Calculated properties

[PET-MAD-S 1.6 (machine-learned potential)] Ra2TeH2 (space group I4/mmm): bulk modulus K = 29 GPa
[MACE-MPA-0 (machine-learned potential)] ordered Mg0.2Cd0.6Hg0.2O (space group Cm): bulk modulus K = 116 GPa
[HSE] SrMgRh4 (space group F-43m): bulk modulus K = 138 GPa
[rVV10] Sn2VTiS8 (space group P2/m): bulk modulus K = 42 GPa
[MACE-MPA-0 (machine-learned potential)] HgBe3Te4 (space group P-43m): bulk modulus K = 62 GPa
[PET-MAD-S 1.6 (machine-learned potential)] Nb2CSb (space group R-3m): bulk modulus K = 165 GPa
[GGA-PBEsol] GaAl4P2As3 (space group I-4m2): bulk modulus K = 77 GPa
[rVV10] ZnPbTe2 (space group R3m): bulk modulus K = 24 GPa
[SevenNet-l3i5 (machine-learned potential)] Hf3N (space group P6322): bulk modulus K = 131 GPa
[MACE-MPA-0 (machine-learned potential)] ZnGePAs (space group Cc): bulk modulus K = 70 GPa
[MACE-MPA-0 (machine-learned potential)] La4As3N (space group Pm-3m): bulk modulus K = 68 GPa
[PET-MAD-S 1.6 (machine-learned potential)] LuYCl2F4 (space group I4/mmm): bulk modulus K = 65 GPa